Task: estimate the TM result for aluminum-site tellurium (Te_Al) in orthorhombic Al2 Ru1 in Fddd, No. 70 (1 in 32).
Answer: net spin moment of the cell 0.983 μB and largest spin moment on one atom 0.151 μB

Q: What does r²SCAN+rVV10 give for a neutral fluorine vacancy (V_F) in tetragonal F1 Fe1 O3 Sr2 in I4mm, No. 107 (28-atom cell)?
A: The net spin moment of the cell is 1 μB and the largest spin moment on one atom is 3.795 μB.

Q: What does DFT-r2SCAN give for triclinic B1 Ge5 N8 in P1, No. 1 (close pair) (remark: doubtful: the moment doesn't fit the electron count, so bands are partly filled on this k-mesh)?
A: The net spin moment of the cell is 1.5 μB and the largest spin moment on one atom is 0.587 μB.

Q: What does r²SCAN+D3(BJ)-ATM give for sulfur-site arsenic (As_S) (4-fold site) in monoclinic Bi1 Br1 Ca1 S2 in C2/m, No. 12 (1 in 12)?
A: The net spin moment of the cell is 1 μB and the largest spin moment on one atom is 0.537 μB.

Task: estimate the DFT-r2SCAN result for silicon-site cobalt (Co_Si) in X1-lutetium oxyorthosilicate (1 in 4).
Answer: net spin moment of the cell 5 μB and largest spin moment on one atom 3.059 μB

Task: estimate the DFT (LDA) result for a neutral oxygen vacancy (V_O) (next to 2 Fe) in cubic Fe3 Li1 O12 Sr4 in Im-3m, No. 229 (40-atom cell) (remark: doubtful).
Answer: net spin moment of the cell 20.36 μB

Task: estimate the DFT-PBEsol result for sulfur-site fluorine (F_S) in a sheet of ordered InTe0.5S0.5 (1 in 9) (remark: doubtful).
Answer: net spin moment of the cell 0.500 μB and largest spin moment on one atom 0.023 μB

Task: estimate the WC result for a neutral cadmium vacancy (V_Cd) (site 1 of 2) in orthorhombic Cd3 Mg3 O8 Zn2 in Amm2, No. 38 (32-atom cell) (remark: doubtful: the moment doesn't fit the electron count, so bands are partly filled on this k-mesh).
Answer: net spin moment of the cell 1.48 μB and largest spin moment on one atom 0.199 μB

Q: What does DFT-r2SCAN give for a neutral As vacancy (site 2 of 2) in Al5As3Se3 in Pm (33-atom cell)?
A: The net spin moment of the cell is 1.001 μB and the largest spin moment on one atom is 0.093 μB.

Task: estimate the DFT-r2SCAN result for strontium-site potassium (K_Sr) in monoclinic strontium tungstate in C2/c, No. 15 (1 in 4).
Answer: net spin moment of the cell 1 μB and largest spin moment on one atom 0.087 μB

Task: estimate the mBEEF result for Sn substituting for La in Ba2LaTaO6 in R-3 (1 in 4) (remark: doubtful).
Answer: net spin moment of the cell 0.407 μB and largest spin moment on one atom 0.170 μB

Task: estimate the DFT-r2SCAN result for chlorine-site sulfur (S_Cl) in trigonal Bi1 Cl6 Co1 Tl1 in P312, No. 149 (1 in 18).
Answer: net spin moment of the cell 10 μB and largest spin moment on one atom 2.696 μB

Q: What does DFT (LDA) give for oxygen-site bromine (Br_O) (4-fold site) in hexagonal Ba4 O9 Ta2 in P6_3/m, No. 176 (1 in 18)?
A: The net spin moment of the cell is 1 μB.

Q: What does DFT-r2SCAN give for a neutral aluminum vacancy (V_Al) in orthorhombic Al2 Sr1 Te4 in Cccm, No. 66 (28-atom cell) (remark: doubtful)?
A: The net spin moment of the cell is 0.111 μB and the largest spin moment on one atom is 0.033 μB.

Task: estimate the TASK result for gallium-site niobium (Nb_Ga) in rock salt gallium nitride (1 in 27) (remark: doubtful: the moment doesn't fit the electron count, so bands are partly filled on this k-mesh).
Answer: net spin moment of the cell 1.556 μB and largest spin moment on one atom 1.067 μB

Task: estimate the HLE16 result for a neutral N vacancy (site 6 of 8) in ScInAl6N8 in P3m1 (64-atom cell) (remark: doubtful: the moment doesn't fit the electron count, so bands are partly filled on this k-mesh).
Answer: net spin moment of the cell 0.876 μB and largest spin moment on one atom 0.054 μB